Task: estimate the rVV10 result for Sn2ZrF8 (tin zirconium fluoride) (space group No. 12).
Answer: lowest zone-center optical phonon frequency (negative if imaginary) 61.76 cm⁻¹

Q: What does hybrid DFT (HSE06) give for the Zn-Al compound ZnAl3 (space group No. 12)?
A: The theoretical energy band gap is 0.00 eV.

Q: What does DD-RSH-CAM give for CaP2N4 (space group Cc)?
A: The theoretical energy band gap is 6.17 eV.

Q: What does DFT-LDA give for Ti3MoSi2 (titanium molybdenum silicide) (space group No. 42) (uniaxial strain ε = +1% along [010])?
A: The atomic volume is 14.5 A^3/atom.